Computed values

adsorbate-free In2O3(111) in the bixbyite structure, surface In atom (bonded to 5 O, and to F of the adsorbate; 1.0 Å below the adsorbate-free surface's top heavy atom; one of 2 alike) beside intact adsorbed MoF6, areal coverage of 0.56 per square nanometer | r²SCAN ΔSCF on r²SCAN+rVV10 geometries (remark: its lab check passed, but had no case like this; partly dissociated, with a bond stretched by over 18%; its calibration, in a metal, may not carry over; at best metastable, as a reacted form is lower; a bond of the surface opens) | core-level In 3d5/2 binding energy (from the vacuum level of the adsorbate-free surface, calibrated to one measured line) 449.50 eV